KNa2POS3 (No. 8) by HSE06 -> frequency of the lowest Γ-point optical mode (negative values denote imaginary frequencies) 78.06 1/cm
Nb2W2CN3 (P3m1) by PET-MAD-S 1.6 (machine-learned potential) -> frequency of the lowest Γ-point optical mode (negative values denote imaginary frequencies) 98.27 1/cm
Zr2AgZn (No. 123) by HSE12s -> frequency of the lowest Γ-point optical mode (negative values denote imaginary frequencies) 100.9 1/cm
K2PbSnP2 (P3m1) by r²SCAN -> frequency of the lowest Γ-point optical mode (negative values denote imaginary frequencies) 35.72 1/cm
SrCO3 (No. 160) by HSE12s -> frequency of the lowest Γ-point optical mode (negative values denote imaginary frequencies) 95.05 1/cm
ordered In0.25Al0.75Sb0.5As0.5 (No. 8), (010) biaxial strain, ε = +0.8% by PBEsol -> frequency of the lowest Γ-point optical mode (negative values denote imaginary frequencies) 36.39 1/cm
Hf3Si5 (No. 189) by PBEsol -> frequency of the lowest Γ-point optical mode (negative values denote imaginary frequencies) 89.92 1/cm
ordered Mg0.5Zn0.5PbAs2 (No. 82), uniaxially strained by -1.2% along [100] by r²SCAN -> frequency of the lowest Γ-point optical mode (negative values denote imaginary frequencies) 48.32 1/cm
GeBiTe3 (No. 148), uniaxially strained by +3% along [1-100] by rVV10 -> frequency of the lowest Γ-point optical mode (negative values denote imaginary frequencies) 28.45 1/cm
BaZnGa2Al (I-4m2), +2% uniaxial strain along [001], other dimensions held by PBEsol -> frequency of the lowest Γ-point optical mode (negative values denote imaginary frequencies) 73.15 1/cm
L12-ordered Pt3Ni by PBEsol -> frequency of the lowest Γ-point optical mode (negative values denote imaginary frequencies) 123.4 1/cm
KAgO2 (C2/c), +1.5% biaxial strain in the (001) plane by r2SCAN+D4 -> frequency of the lowest Γ-point optical mode (negative values denote imaginary frequencies) 97.28 1/cm, orientationally averaged electronic relative permittivity ε_r,∞ 3.737, orientationally averaged refractive index in the long-wavelength limit 1.933
ordered Mg2RhSn0.5Ge0.5 (No. 187) by PET-MAD-S 1.6 (machine-learned potential) -> frequency of the lowest Γ-point optical mode (negative values denote imaginary frequencies) 78.50 1/cm
K2RbYI6 (No. 146) by SevenNet-l3i5 (machine-learned potential) -> frequency of the lowest Γ-point optical mode (negative values denote imaginary frequencies) 21.46 1/cm
CaZr2SeO8 (No. 65), in the unit cell of CaZr2TeO8 by r²SCAN -> frequency of the lowest Γ-point optical mode (negative values denote imaginary frequencies) 82.23 1/cm
Ba2SH2 (No. 164), at a pressure of 4.5 GPa by r2SCAN+D3(BJ) -> frequency of the lowest Γ-point optical mode (negative values denote imaginary frequencies) 80.91 1/cm, orientationally averaged electronic relative permittivity ε_r,∞ 4.137, orientationally averaged refractive index in the long-wavelength limit 2.034, birefringence Δn (n_e − n_o) 0.009
MoPd3 (No. 25) by EAM (force field) -> frequency of the lowest Γ-point optical mode (negative values denote imaginary frequencies) 55.14 1/cm
In3PAs2 (P63mc) by r²SCAN -> frequency of the lowest Γ-point optical mode (negative values denote imaginary frequencies) 29.54 1/cm, average lattice thermal conductivity at 300 K 27.52 W/(m·K), κ_ph(300 K) perpendicular to the c axis 29.40 W/(m·K), c-axis component of the lattice thermal conductivity tensor at 300 K 23.76 W/(m·K), isotopically pure lattice thermal conductivity κ_pure at 300 K, averaged over x, y and z 27.58 W/(m·K)
ordered Hg0.75Zn0.25Te (No. 6), uniaxially strained by -3.6% along [100] by PBEsol -> frequency of the lowest Γ-point optical mode (negative values denote imaginary frequencies) 13.25 1/cm
YInGaAlP4 (No. 6) by PBEsol -> frequency of the lowest Γ-point optical mode (negative values denote imaginary frequencies) 32.10 1/cm
CdSiPBi (No. 24), uniaxially strained by +1.2% along [010] by PBEsol -> frequency of the lowest Γ-point optical mode (negative values denote imaginary frequencies) 30.57 1/cm
Mo6RhCu (No. 200) by PBEsol -> frequency of the lowest Γ-point optical mode (negative values denote imaginary frequencies) 81.77 1/cm
AuBiO4 (No. 82) by MACE-MPA-0 (machine-learned potential) (remark: doubtful: it relaxed to a cell whose proportions differ from the given one's by over 8%) -> frequency of the lowest Γ-point optical mode (negative values denote imaginary frequencies) 107.0 1/cm
TlScF6 (No. 148), at a pressure of 15 GPa by LDA (remark: doubtful: it relaxed to a cell whose proportions differ from the given one's by over 8%) -> frequency of the lowest Γ-point optical mode (negative values denote imaginary frequencies) -46.92 1/cm